Task: estimate the r2SCAN result for an O atom (bonded to 2 Ga; 2.85 Å from the defect) at interstitial H (charge -1; as H on metal; nearest metals Ga at 1.5 Å, In at 2.7 Å, Ga at 2.8 Å, Ga at 3.5 Å and Ga at 3.6 Å) in amorphous In-Ga oxide (In:Ga = 1:2) (remark: not checked against measurements; a learned potential made the glass; usually not the lowest form at this charge; includes a lasting rearrangement of the glass; without the cell's charged background, about 0.2 eV higher per unit of positive charge; with the core hole its sign may differ).
Answer: initial-state O 1s core-level binding energy shift relative to the O average in the defect-free film -0.61 eV and initial-state ΔBE(O 1s) vs. the same atom without the defect 0.21 eV